Computed values

With r2SCAN, we obtain for Si vacancy at the C-core 90° basal Shockley partial in silicon carbide (SiC) (space group P63mc) (4H polytype, Burgers vector 1/3⟨1-100⟩, line along ⟨11-20⟩, glide plane (0001), core structure: glide set, with the double-period reconstruction, one defect per 12.3 Å of line) (remark: this method missed its lab check in Si; a neighbour fills the vacancy at the core or in the bulk) a defect–dislocation interaction energy at EF = Eg/2 above the VBM, attraction counted as positive, charge 0 at the core and +1 in bulk of 2.79 eV, an Eb to the dislocation (q = +2, Eb > 0 attractive) of 2.38 eV, an Eb to the dislocation (q = +1, Eb > 0 attractive) of 2.47 eV, an Eb to the dislocation (q = 0, Eb > 0 attractive) of 3.22 eV, an Eb to the dislocation (q = -1, Eb > 0 attractive) of 2.75 eV and an Eb to the dislocation (q = -2, Eb > 0 attractive) of 2.63 eV.
Calculations on Sn on Si's site at the perfect screw dislocation in Si (space group Fd-3m) (Burgers vector 1/2⟨110⟩, line along ⟨110⟩, core structure: glide set, reconstructed with a double period, one defect per 15.4 Å of line) with r2SCAN (remark: this method missed its lab check) yield an Eb to the dislocation (Eb > 0 attractive), EF − E_VBM = 0.21 eV of 0.31 eV and an Eb to the dislocation (Eb > 0 attractive), EF − E_VBM = 0.57 eV of 0.31 eV.
Calculations on interstitial Ir at the 1/2⟨110⟩ 60° dislocation in Ir (space group Fm-3m) (Burgers vector 1/2⟨110⟩, line along ⟨110⟩, glide plane (111), one defect per 8.1 Å of line) with RPBE on PBEsol geometries (remark: the same calculation in r2SCAN missed its lab check in other metals; may not be converged with the cell's size) yield a dislocation binding energy Eb (Eb > 0 means attraction) of 6.98 eV.
Calculations on Si substituting for Mo at a ⟨100⟩ edge dislocation in molybdenum (Mo) (space group Im-3m) (Burgers vector b = ⟨100⟩, ξ = ⟨011⟩, glide on (011), linear defect density of 1 per 8.9 Å) with RPBE on PBEsol geometries (remark: the same calculation in r2SCAN missed its lab check in other metals) yield a dislocation binding energy Eb (Eb > 0 means attraction) of 1.74 eV.
Calculations on interstitial F at the threading screw (c-type) dislocation in GaN (space group P63mc) (Burgers vector [0001], line along [0001], lowest core structure found, one defect per 10.4 Å of line) with HSE06 on r2SCAN geometries (remark: the same calculation in r2SCAN missed its lab check in Si; the core shifts or is rebuilt, so it depends on the defects' spacing) yield a defect–dislocation interaction energy at EF = Eg/2 above the VBM, attraction counted as positive, charge +1 at the core and -1 in bulk of 3.04 eV and an Eb to the dislocation (q = -1, Eb > 0 attractive) of 1.79 eV.
With r2SCAN on PBEsol geometries, we obtain for interstitial boron at the basal-plane ⟨a⟩-type edge dislocation in ruthenium (Ru) (space group P63/mmc) (b = 1/3⟨11-20⟩, line direction ⟨1-100⟩, slip plane (0001), one defect per 9.3 Å of dislocation line) (remark: this method missed its lab check in other metals) a dislocation binding energy Eb (Eb > 0 means attraction) of 2.24 eV.
Calculations on the Ga vacancy at the Ga-core 90° Shockley partial in gallium arsenide (GaAs) (space group F-43m) (Burgers vector 1/6⟨112⟩, line along ⟨110⟩, glide plane (111), core structure: glide set, with the double-period reconstruction, one defect per 16.0 Å of line) with r2SCAN (remark: this method missed its lab check in Si; includes the potential of a charged line, which depends on the cell) yield a defect–dislocation interaction energy at EF = Eg/2 above the VBM, attraction counted as positive, charge +1 at the core and -2 in bulk of 1.83 eV, an Eb to the dislocation (q = +1, Eb > 0 attractive) of 2.59 eV and an Eb to the dislocation (q = -1, Eb > 0 attractive) of 1.59 eV.
Calculations on Zn substituting for Co at the basal ⟨a⟩ edge dislocation in cobalt (Co) (space group P63/mmc) (b = 1/3⟨11-20⟩, line direction ⟨1-100⟩, slip plane (0001), one defect per 8.7 Å of dislocation line) with RPBE (remark: the same calculation in r2SCAN missed its lab check in other metals) yield a dislocation binding energy Eb (Eb > 0 means attraction) of 0.23 eV.